chlorinated monoclinic HfO2 (-111) slab, with terminal Cl at 2.3 per nm² and bridging Cl at 6.9 per nm², etch step *HfCl3 + HF(g) → *HfCl3-F + H (on 1 O) (HF splitting its H-F bond), 1.31 nm² cell | r2SCAN+rVV10 (remark: includes the strain of a crowded layer) | length of the newly formed Hf-F bond in the product: 1.94 angstrom
hydroxylated (101) face of α-cristobalite (SiO2) bearing 4.9 Q³ silanols per nm², etch step (*O)3Hf(OH) + HF(g) + H2O(g) → (*O)3HfF + H2O(g) + H2O(g) (HF replacing OH, with H2O as the proton's relay; Hf in place of the reacting Si atom), 1.63 nm² cell | r2SCAN+rVV10 | length of the newly formed Hf–F bond in the product: 1.91 angstrom